First-principles data

With r2SCAN+rVV10, we obtain for the (130) surface of Cs4InI5 (space group I4) an energy of adsorption of CO using the density functional chosen for this attempt of -0.188 eV and a CO bond distance in the adsorbed state of 1.127 Å. Calculations on the (101) surface of Y2MoO6 (space group P212121) with DFT (r2SCAN) yield an energy of adsorption of CO using the density functional chosen for this attempt of -0.53 eV. With r2SCAN+rVV10, we obtain for the (10-10) facet of InTlS (space group No. 157) an energy of adsorption of CO using the density functional chosen for this attempt of -0.25 eV. With r2SCAN+rVV10, we obtain for the (010) facet of HgKBr3 (space group No. 15) an energy of adsorption of CO using the density functional chosen for this attempt of -0.261 eV. With r2SCAN+rVV10, we obtain for the (001) facet of BiGdBr6 (space group No. 5) an energy of adsorption of CO using the density functional chosen for this attempt of -0.088 eV and a CO bond distance in the adsorbed state of 1.127 Å. Calculations on the (10-2) facet of MgBa2Br6 (space group No. 14) with r2SCAN+rVV10 yield an energy of adsorption of CO using the density functional chosen for this attempt of -0.392 eV and a CO bond distance in the adsorbed state of 1.122 Å. With r2SCAN+rVV10, we obtain for the (100) facet of PdTl2Br4 (space group No. 123) an energy of adsorption of CO using the density functional chosen for this attempt of -0.178 eV and a CO bond distance in the adsorbed state of 1.126 Å. Calculations on the (10-2) facet of PdNa2Br6 (space group No. 14) with r2SCAN+rVV10 yield an energy of adsorption of CO using the density functional chosen for this attempt of -0.346 eV and a CO bond distance in the adsorbed state of 1.124 Å. With r2SCAN+rVV10, we obtain for the (101) facet of Sn2InBr5 (space group No. 140) an energy of adsorption of CO using the density functional chosen for this attempt of -0.28 eV. Calculations on the (100) facet of GdK3Br6 (space group No. 5) with r2SCAN+rVV10 yield an energy of adsorption of CO using the density functional chosen for this attempt of -0.277 eV. Calculations on the (20-1) facet of PdLi2Br4 (space group No. 12) with r2SCAN+rVV10 yield an energy of adsorption of CO using the density functional chosen for this attempt of -0.427 eV and a CO bond distance in the adsorbed state of 1.133 Å. With r2SCAN+rVV10, we obtain for the (010) surface of NaGdBr4 (space group P2/c) an energy of adsorption of CO using the density functional chosen for this attempt of -0.322 eV and a CO bond distance in the adsorbed state of 1.123 Å. Calculations on the (100) facet of UAgBr6 (space group No. 5) with r2SCAN+rVV10 yield an energy of adsorption of CO using the density functional chosen for this attempt of -0.369 eV and a CO bond distance in the adsorbed state of 1.125 Å.